Computed values

Mg2ZnNiO4 in Cmmm | vdW-DF-cx+U+SOC (remark: not the ground state; doubtful: it includes the strain energy of another functional's geometry) | energy relative to the composition-weighted average of Mg3NiO4 and Zn3NiO4 in their Cmmm forms -10.84 meV/atom